Formula & Space group & Method & Result \\
\hline
ordered BaSn0.5Ge0.5 & Amm2 & r2SCAN meta-GGA & formation enthalpy -0.77 eV/atom \\
LaMgCu4 & F-43m & r2SCAN meta-GGA & La 5d orbital occupancy per atom 3.0; occupied La 5d band center relative to the Fermi level -2.58 eV; La 4f orbital occupancy per atom 0.2; occupied La 4f band center relative to the Fermi level -1.94 eV; Cu 3d orbital occupancy per atom 9.7; occupied Cu 3d band center relative to the Fermi level -3.10 eV \\
Sr3Cu4Al2 & C2/m & r2SCAN meta-GGA & 400–700 nm absorption cross section per volume of a sphere in water in the small-particle limit 35 μm²/μm³; 700–1350 nm absorption cross section per volume of a sphere in water in the small-particle limit 4.9 μm²/μm³ \\
Ba2Al2Ge3 & C2/m & r2SCAN meta-GGA & second-order elastic constant C46 -5.0 GPa \\